First-principles data

HSE06 (relaxed in HSE06) gives interstitial oxygen in amorphous indium zinc oxide (In:Zn = 5:1) (at a site where it rests at charge 0 as a peroxide ion, with O bonded to In at 2.24 Å, In at 2.26 Å, In at 2.48 Å, and O bonded to Zn at 1.99 Å, In at 2.16 Å, In at 2.47 Å) (remark: a learned potential made the glass; not checked against measurements, and a related check on crystals missed; one site in one model) a transition level above valence band (0/-2) of 1.34 eV.
HSE06 gives Ti_i in β-trisilicon tetranitride (P63/m, #176) (net spin 1 μB at charge -1 and 0 μB at charge -2) (remark: one charge is never the lowest (negative U)) a transition level above valence band (-1/-2) of 4.68 eV and a transition level below conduction band (-1/-2) of 1.09 eV.
r²SCAN+rVV10 gives F on Se's site in free-standing monolayer PdSe2 (pentagonal) (remark: such values missed their lab check) a transition level above valence band (0/-1) of 1.31 eV, a transition level below conduction band (0/-1) of 0.30 eV and a transition level relative to the vacuum level (0/-1) of -4.30 eV.
When ZnTe (F-43m) is measured, the defect level above the valence band is 63.5 meV (for P, acceptor). HSE06 + a hydrogenic model with r²SCAN's band mass predicts that P_Te in zinc telluride (ZnTe) (remark: spin-orbit coupling matters here, and is left out; not checked against measurements) has a transition level above valence band (0/-1) of 0.07 eV and a transition level below conduction band (0/-1) of 2.25 eV.
r²SCAN with HSE06 band edges predicts that W_Si in sinoite (disilicon dinitride oxide) (remark: spin-orbit coupling matters here, and is left out; less sure for a partly filled d or f shell; the host's gap may be too narrow) has a transition level above valence band (+2/+1) of 1.66 eV, a transition level below conduction band (+2/+1) of 4.95 eV, a transition level above valence band (+1/0) of 3.11 eV, a transition level below conduction band (+1/0) of 3.51 eV, a transition level above valence band (0/-1) of 4.78 eV and a transition level below conduction band (0/-1) of 1.84 eV.
HSE06 predicts that As on O's site in monoclinic HfO2 (P21/c) (on the O site with 3 Hf neighbours at a mean 2.08 Å, net spin 1 μB at charge 0 and 0 μB at charge -1) (remark: one charge is never the lowest (negative U)) has a transition level above valence band (0/-1) of 3.47 eV and a transition level below conduction band (0/-1) of 2.25 eV.
dielectric-dependent range-separated hybrid r²SCAN gives an adatom of S on free-standing monolayer WS2 (2H) under 2% biaxial compression (remark: such values missed their lab check) a transition level above valence band (0/-1) of 2.90 eV, a transition level below conduction band (0/-1) of 0.22 eV and a transition level relative to the vacuum level (0/-1) of -3.46 eV.
r²SCAN+rVV10 + SOC predicts that hydrogen atom replacing sulfur in a free-standing 1T-PtS2 monolayer (remark: its spin or shape changed in this method; such values missed their lab check) has a transition level above valence band (0/-1) of 1.51 eV, a transition level below conduction band (0/-1) of 0.51 eV and a transition level relative to the vacuum level (0/-1) of -5.09 eV.
HSE06 predicts that Cl on O's site in B-Ta2O5 (C2/c) (on the 4e site with 2 Ta neighbours at a mean 1.91 Å) (remark: the host's gap is unsure; this method missed its lab check) has a transition level above valence band (+1/0) of 4.54 eV and a transition level below conduction band (+1/0) of 0.22 eV.
r²SCAN+rVV10 gives Cd substitutional at the In site of freestanding single-layer InSe (remark: such values missed their lab check) a transition level above valence band (+1/0) of 0.16 eV, a transition level below conduction band (+1/0) of 1.91 eV, a transition level relative to the vacuum level (+1/0) of -6.11 eV, a transition level above valence band (0/-1) of 0.81 eV, a transition level below conduction band (0/-1) of 1.26 eV and a transition level relative to the vacuum level (0/-1) of -5.46 eV.
DD-r²SCAN gives the V_Al-V_N complex in aluminium nitride (AlN) (in its lowest form at each charge) (remark: not checked against measurements) a transition level above valence band (-1/-2) of 3.07 eV, a pressure coefficient of the transition level's height above the valence band (-1/-2) of -16 meV/GPa and a pressure coefficient of the transition level's depth below the conduction band (-1/-2) of 60 meV/GPa.
dielectric-dependent range-separated hybrid r²SCAN gives arsenic atom replacing sulfur in a free-standing 1T-HfS2 monolayer (remark: such values missed their lab check) a transition level above valence band (0/-1) of 1.30 eV, a transition level below conduction band (0/-1) of 1.75 eV and a transition level relative to the vacuum level (0/-1) of -6.19 eV.
In experiments on Ge (Fd-3m), the defect level above the valence band is 0.13 eV (for Ag, acceptor, first level) and the defect level below the conduction band is 0.28 eV (for Ag, acceptor). r²SCAN with HSE06 band edges predicts that Ag_Ge in germanium (Ge) (remark: an unsure finite-size correction; spin-orbit coupling matters here, and is left out; less sure for a partly filled d or f shell; this method missed its lab check) has a transition level above valence band (0/-1) of 0.35 eV and a transition level below conduction band (0/-1) of 0.41 eV.
dielectric-dependent range-separated hybrid r²SCAN predicts that (OH)_N in free-standing monolayer h-BN (remark: one charge is never the lowest in HSE06 (negative U); such values missed their lab check) has a transition level above valence band (+2/+1) of 1.25 eV, a transition level relative to the vacuum level (+2/+1) of -6.60 eV, a transition level above valence band (+1/0) of 0.87 eV and a transition level relative to the vacuum level (+1/0) of -6.97 eV.
As measured, Si (Fd-3m) has a defect level below the conduction band of 0.62 eV (for Nb, donor, Nb implanted, junction space-charge techniques). r²SCAN predicts that Nb_Si in elemental silicon (Si) (net spin 0 μB at charge +1 and 1 μB at charge 0) (remark: this method missed its lab check) has a transition level above valence band (+1/0) of 0.21 eV and a transition level below conduction band (+1/0) of 0.57 eV.
DD-r²SCAN predicts that Hg_Zr in monoclinic zirconium(IV) oxide (P21/c, #14) (net spin 1 μB at charge +1 and 0 μB at charge 0, in a metastable form at charge +1) has a transition level above valence band (+1/0) of 1.28 eV and a transition level below conduction band (+1/0) of 4.73 eV.
dielectric-dependent range-separated hybrid r²SCAN predicts that an adatom of Hf on free-standing monolayer 2H-WSe2 (remark: such values missed their lab check) has a transition level above valence band (+2/+1) of -0.17 eV, a transition level below conduction band (+2/+1) of 2.75 eV and a transition level relative to the vacuum level (+2/+1) of -5.94 eV.
r²SCAN with HSE06 band edges predicts that Cr_i in aluminium arsenide (AlAs) (remark: a lower state may be missing; less sure for a partly filled d or f shell; a charge may not be stable) has a transition level above valence band (+2/+1) of 0.14 eV and a transition level below conduction band (+2/+1) of 1.95 eV.
DD-RSH-CAM gives Li on Si's site in α-quartz SiO2 (P3221) (remark: not converged with the cell's size; the host's gap may be too wide) a transition level above valence band (+3/+2) of 3.31 eV and a transition level below conduction band (+3/+2) of 7.61 eV.
DD-RSH-CAM predicts that interstitial W in zinc-blende GeSi (F-43m) (remark: a lower state may be missing; spin-orbit coupling matters here, and is left out; less sure for a partly filled d or f shell; this method missed its lab check) has a transition level above valence band (+1/0) of 0.27 eV and a transition level below conduction band (+1/0) of 0.74 eV.
r²SCAN gives an interstitial Sr impurity in hydrogenated silicon nitride dielectric (amorphous SiN:H, [H] = 20 at.%) (mean over cells' lowest sites) (remark: not checked against measurements; the glass is a bond-switching model; the guest binds to a flaw of the glass in some cells; a charge between them is left out, as it didn't stay on the guest) a transition level above valence band (+2/0) of 1.70 eV.
HSE06 predicts that phosphorus substituting for selenium in a free-standing 2H Janus MoSSe single layer (remark: such values missed their lab check) has a transition level above valence band (0/-1) of 0.64 eV, a transition level below conduction band (0/-1) of 1.46 eV and a transition level relative to the vacuum level (0/-1) of -5.43 eV.
HSE06 gives Pd on Al's site in α-Al2O3 (R-3c) (net spin 0 μB at charge +1 and 1 μB at charge 0) a transition level above valence band (+1/0) of 2.93 eV and a transition level below conduction band (+1/0) of 5.18 eV.
r²SCAN with HSE06 band edges predicts that Si_i in rutile magnesium difluoride (remark: a lower state may be missing; an unsure finite-size correction; the host's gap may be too narrow; the guest may have taken a host atom's site) has a transition level above valence band (+4/+2) of 4.37 eV, a transition level below conduction band (+4/+2) of 5.09 eV, a transition level above valence band (+2/+1) of 6.42 eV and a transition level below conduction band (+2/+1) of 3.05 eV.
HSE06 predicts that Cr_Al in CuAu-I Ga0.5Al0.5As (an ordered alloy) (remark: less sure for a partly filled d or f shell; this method missed its lab check) has a transition level above valence band (+1/0) of 0.23 eV, a transition level below conduction band (+1/0) of 1.61 eV, a transition level above valence band (0/-1) of 0.83 eV and a transition level below conduction band (0/-1) of 1.02 eV.
HSE06 gives Cu_i in gallium monophosphide (GaP) (remark: a lower state may be missing; a less sure level; may be too deep; less sure for a partly filled d or f shell; this method missed its lab check) a transition level above valence band (+1/0) of 2.10 eV and a transition level below conduction band (+1/0) of 0.16 eV.
HSE06 predicts that V_Ga in monoclinic gallium sesquioxide (on the Ga site with 4 O neighbours at a mean 1.84 Å, net spin 3 μB at charge +2 and 2 μB at charge +1) (remark: the same atoms are lower as another defect; the spin is unsure) has a transition level above valence band (+2/+1) of 0.37 eV and a transition level below conduction band (+2/+1) of 3.84 eV.
r²SCAN with HSE06 band edges predicts that Ce_C in carbon (C) (Fd-3m, #227) (remark: not converged with the cell's size; less sure for a partly filled d or f shell; an unsure finite-size correction; the host's gap may be too narrow; not checked against measurements) has a transition level above valence band (+2/+1) of 0.79 eV and a transition level below conduction band (+2/+1) of 4.51 eV.
G0W0 from r²SCAN + r²SCAN relaxation energies predicts that Li_Ca in α-calcium difluoride (remark: the carriers may be the host's own; a charge may not be stable; the host's gap may be too narrow; the carriers probably lie mostly on the host's atoms; a doubtful quasiparticle; not converged with the cell's size; not checked against measurements) has a transition level above valence band (+1/0) of 1.01 eV.
HSE06 gives Cd_C in 4H-carborundum (on the 2b site with 4 Si neighbours at a mean 1.88 Å) (remark: the host's gap may be too narrow) a transition level above valence band (+4/+3) of 0.48 eV, a transition level below conduction band (+4/+3) of 2.66 eV, a transition level above valence band (+3/+2) of 1.01 eV, a transition level below conduction band (+3/+2) of 2.13 eV, a transition level above valence band (+2/+1) of 1.42 eV and a transition level below conduction band (+2/+1) of 1.72 eV.
rev-vdW-DF2 gives Al on Te's site in free-standing monolayer 2H-MoTe2 (remark: such values missed their lab check) a transition level above valence band (+1/0) of -0.19 eV, a transition level below conduction band (+1/0) of 1.30 eV, a transition level relative to the vacuum level (+1/0) of -5.27 eV, a transition level above valence band (0/-1) of 0.50 eV, a transition level below conduction band (0/-1) of 0.61 eV and a transition level relative to the vacuum level (0/-1) of -4.58 eV.
DD-RSH-CAM predicts that Y_Al in ordered In0.125Al0.875N (Cm, #8) (an ordered alloy, on the 2a site with 4 N neighbours at a mean 1.91 Å) has a transition level above valence band (+1/0) of 0.54 eV and a transition level below conduction band (+1/0) of 4.68 eV.